{"formula": "Zn3In2N4", "sg": "P63/mmc", "xc": "r²SCAN+rVV10", "magnetic moment [μB/atom]": 0.00}
{"formula": "BaOsO3", "sg": "P63/mmc", "xc": "DFT-r2SCAN", "magnetic moment [μB/atom]": 0.00}